First-principles data

MACE-MPA-0 (machine-learned potential) predicts that a neutral Al-on-Ni antisite (next to 3 Al, 4 Hf and 4 Ni) in Hf2Ni3CuAl2 (P3m1) (32-atom cell, from the pure elements) has a formation energy of 0.61 eV.